Calculated properties

compound  space group  system  functional  remark  work function [eV]
Sc5FeZn4  P4/mmm  (110) surface, 9.1 Å film  HSE12  doubtful  3.80